{"compound": "Hf3CuC2", "space_group": "P63/mmc, hexagonal", "method": "r2SCAN meta-GGA", "K_0 [GPa]": 169}
{"compound": "BaBi2O4", "space_group": "C2/c", "method": "r2SCAN+U", "K_0 [GPa]": 17}
{"compound": "Hg3SeS2", "space_group": "Cc", "method": "r2SCAN+rVV10", "K_0 [GPa]": 59}
{"compound": "CaAu3Cd2", "space_group": "P63/mmc, hexagonal", "method": "r2SCAN meta-GGA", "K_0 [GPa]": 77}
{"compound": "Sc2Ni3ZnSb3", "space_group": "Imm2, orthorhombic", "method": "r2SCAN+rVV10", "K_0 [GPa]": 114}
{"compound": "Ga2O3", "space_group": "Pnma, orthorhombic", "method": "r2SCAN+rVV10", "K_0 [GPa]": 188, "experiment": "Ga2O3 (β, C2/m): bulk modulus = 202 GPa"}
{"compound": "SrBi2B4O10", "space_group": "P-1, triclinic", "method": "r2SCAN meta-GGA", "K_0 [GPa]": 59}
{"compound": "Ba3Ca4H12Br2", "space_group": "P-6, hexagonal", "method": "r2SCAN meta-GGA", "K_0 [GPa]": 38}
{"compound": "IrAsTe", "space_group": "P213, cubic", "method": "r2SCAN+rVV10", "K_0 [GPa]": 158}
{"compound": "Sc8Ti13C19", "space_group": "P-3, trigonal", "method": "r2SCAN meta-GGA", "K_0 [GPa]": 164}
{"compound": "LaC3O", "space_group": "P-3m1, trigonal", "method": "r2SCAN+rVV10", "K_0 [GPa]": 167}
{"compound": "Mg3HgB6O13", "space_group": "Cm, monoclinic", "method": "r2SCAN meta-GGA", "K_0 [GPa]": 177}
{"compound": "Ni4Pd", "space_group": "Immm, orthorhombic", "method": "r2SCAN meta-GGA", "K_0 [GPa]": 206}
{"compound": "K2PtP2", "space_group": "Cmcm, orthorhombic", "method": "r2SCAN+rVV10", "K_0 [GPa]": 28}
{"compound": "ordered CdTe0.75Se0.25", "space_group": "Pmm2, orthorhombic", "method": "r2SCAN+rVV10", "K_0 [GPa]": 45}
{"compound": "KAg2SbO4", "space_group": "P4122, tetragonal", "method": "r2SCAN meta-GGA", "K_0 [GPa]": 82}
{"compound": "Hf2C", "space_group": "R-3m", "method": "r2SCAN+D4", "K_0 [GPa]": 143}
{"compound": "TmPt3", "space_group": "Pm-3m", "method": "r2SCAN meta-GGA", "K_0 [GPa]": 199}
{"compound": "Mg4Nb2O9", "space_group": "P-3c1, trigonal", "method": "r2SCAN+rVV10", "K_0 [GPa]": 164}
{"compound": "Mg14BeAl", "space_group": "P4/mmm, tetragonal", "method": "r2SCAN meta-GGA", "K_0 [GPa]": 43}
{"compound": "LiNdS2", "space_group": "R-3m, rhombohedral", "method": "r2SCAN+rVV10", "K_0 [GPa]": 49}
{"compound": "Hf2AuB3", "space_group": "Cmcm", "method": "r2SCAN meta-GGA", "K_0 [GPa]": 225}
{"compound": "LuScN2", "space_group": "R-3m", "method": "r2SCAN meta-GGA", "K_0 [GPa]": 198}
{"compound": "CaMn2O4", "space_group": "Pbcm", "method": "r2SCAN+U", "K_0 [GPa]": 127}